DFT results

## ZrRhAuZn (I4̄m2, no. 119)
r²SCAN results
in-plane Drude plasma frequency: 1.990 eV
orientationally averaged ρλ figure of merit: 59.57 10⁻¹⁶ Ω m²
product of resistivity and electron mean free path in the ab plane: 63.15 10⁻¹⁶ Ω m²